formula, symmetry, lab value, functional, remark, elastic constant C44 [GPa], Poisson's ratio (Hill average), longitudinal speed of sound in a polycrystal [km/s], transverse speed of sound in a polycrystal [km/s], elastic Debye temperature [K]
NiAs-type AlAs, P63/mmc, "AlAs (F-43m): longitudinal speed of sound = 5.7 km/s (approximate, derived from GaAs/AlAs superlattice line frequencies with elastic model, along growth axis, Raman folded acoustic phonons), Debye temperature = 416 K (single crystal); AlAs (zincblende, F-43m): Poisson's ratio = 0.3", GFN1-xTB (tight binding), doubtful: it relaxed to a cell whose proportions differ from the given one's by over 8%, 32.64, 0.379, 4.778, 2.111, 277.4